First-principles data

| Crystal | Space group | Case | Functional | Remark | Result |
|---|---|---|---|---|---|
| gaseous BiO | - | name: bismuth monoxide | binary-encounter-Bethe (BEB) theory on G0W0 levels//ωB97X-D3(BJ) | not checked against measurements | total electron-impact ionization cross section at 50 eV 6.63 Å²; total electron-impact ionization cross section at 70 eV 6.76 Å²; total electron-impact ionization cross section at 100 eV 6.41 Å²; total electron-impact ionization cross section at 200 eV 4.95 Å²; total electron-impact ionization cross section at 500 eV 2.85 Å²; total electron-impact ionization cross section at 1000 eV 1.71 Å² |
| aqueous cleavage of the Si-O bond of Si-OH at a bridgehead of the cage Si(OSiH2O)3SiH (a cluster model of SiO2) by OH⁻ | - | 3 further explicit waters, etchant at 1 mol/L, associative path | ωB97M-V/C-PCM//B3LYP-D4 | this method missed its lab check; the change with temperature is unreliable | log10 of the per-bond transition state theory rate in s⁻¹ at 80 °C in 1 M etchant 2.8 |
| *CH2NH → *CH2N + *H on Ni2Al3(10-11) (Al-terminated) | - | - | harmonic transition-state theory on rev-vdW-DF2 | this method missed its lab check on barriers; the surface itself rearranges | log10 of the forward rate coefficient in s⁻¹ at 200 °C -1.9; log10 of the forward rate coefficient in s⁻¹ at 300 °C 0.8; log10 of the forward rate coefficient in s⁻¹ at 400 °C 2.7; lg(k_rev/s⁻¹) at 300 °C, site-normalised, unit coverages -1.3; log₁₀ of the surface reaction probability per collision from the gas phase at 300 °C 0.0 |
| diffusive transport of magnesium along the Σ5[001](210) symmetric tilt GB in molybdenum (bcc) | - | - | DFT-r2SCAN | this method missed its lab check | E(substitutional Mg) − E(most stable Mg state there) 0.00 eV; energy of the Mg_Mo–V_Mo pair relative to the most stable Mg state there 0.56 eV; ΔE of the Mg interstitial or interstitialcy vs. the most stable Mg configuration there 2.20 eV |
| the gas-phase dissociative ionization e⁻ + As(NEt2)2(OH) → As(NEt2)(OH)⁺ + NEt2 + 2 e⁻ | - | - | ωB97M-V//ωB97X-D3(BJ) | not checked against measurements | minimum energy thermochemically required for the reaction at 0 K 8.62 eV |
| zinc-blende gallium phosphide | - | Co dopant on a Ga site (Co(Ga)), net spin 2 μB at charge 0 and 3 μB at charge -1 | DFT-r2SCAN | depends on the cell's size; such energies were too low in their lab check | vertical emission energy for radiative capture of an electron by the defect in charge state 0 1.57 eV; vertical defect-to-conduction-band transition energy, initial charge -1 1.71 eV; vertical optical emission energy, defect to valence band, charge -1 before capture 0.14 eV; E_abs for hole photoemission to the valence band from q = 0 (vertical) 0.28 eV |
| ordered Hf0.5Zr0.5O2 | Pc, No. 7 | Co dopant on a Hf site (Co(Hf)), polar orthorhombic phase, Hf and Zr in alternate (001) planes, charge -3, spin 1, about C1 symmetry, nucleus: Hf with 8 O at 2.03 to 2.88 Å, 4.7 Å from the atom with the most spin | r2SCAN on HSE06 geometries | - | net spin within the atom's Voronoi cell 0.000 electrons |
| atomic F adsorbed on Si-terminated IrSi(011) (axes b < a < c) precovered with 5.1 F per nm² | - | 1.57 nm² cell | rev-vdW-DF2 | the surface itself rearranges; the layer rearranges into a higher form than its reference, and a lower one may exist; an adsorbed state may be short-lived | smallest bond length between F of the adsorbate and Si of the surface 1.60 Å |
| Al7BN8 | Cm, No. 8 | Gd dopant on an Al site (Gd(Al)), an ordered alloy, on the 4b site with 4 N neighbours at a mean 1.90 Å | r2SCAN with HSE06 band edges | a further charge may be stable | maximum stable charge state 2 e |
| amorphous indium gallium zinc oxide with an atomic ratio of In:Ga:Zn = 1:4:1 | - | O atom (bonded to 3 Ga; 3.87 Å from the defect) at interstitial H (charge -1; as a hydroxyl; nearest metals Ga at 2.4 Å, Ga at 2.7 Å, In at 2.8 Å, In at 3.0 Å and Ga at 3.1 Å) | HSE06 on r2SCAN geometries | such values missed their lab check; a learned potential made the glass; metals trap two of the electrons, and in HSE06 such forms are almost never as stable as charge +1 | ¹⁷O quadrupole coupling constant (C_Q) 5.12 MHz |
| a-InZnO (In:Zn = 1:3) | - | O atom (bonded to 1 In and 3 Zn; 3.88 Å from the defect) at interstitial H (charge +1; as a hydroxyl; nearest metals Zn at 2.3 Å, In at 2.5 Å, In at 2.5 Å, In at 2.7 Å and In at 2.8 Å) | DFT-r2SCAN | such values missed their lab check; a learned potential made the glass; the sign means little, as η is near 1 | ¹⁷O quadrupole coupling constant (C_Q) -2.21 MHz; asymmetry parameter η of the electric field gradient tensor 0.92 |
| bare θ-TaN(0001), ending in Ta | - | F atom (in F4Mo; bonded to Mo, and to Ta of the surface; one of 2 alike) of reacted MoF6 (split into F4Mo (on Ta) and 2 × F (on Ta)), coverage 1.12 per nm² | PBEsol ΔSCF on r2SCAN+rVV10 geometries | not checked against measurements; the surface is metastable, as it has a lower form; other products may be lower | F 1s binding energy shift relative to F bonded to Mo in gas-phase MoF6 (work function of the adsorbate-free surface added) -2.83 eV |